DFT results

Within r²SCAN+D3(BJ), Ti4GeSSe9 (Cm) is found to have an enthalpy of formation of -1.1 eV/atom. SrAu4Bi4 (I4/m) was studied in DFT-PBEsol, where its enthalpy of formation equals -0.2 eV/atom.